bilayer of GaSe-type GaInTe2 (Te-Ga-In-Te from the bottom) in AbbA BaaB stacking, sites labeled bottom to top, uppercase for anions and lowercase for cations by rev-vdW-DF2 (remark: not checked against measurements) => Δφ (electrostatic potential in vacuum, above minus below) -168.2 mV, rigid-layer shear mode frequency 11.4 cm-1, rigid-layer compressional mode frequency 21.4 cm-1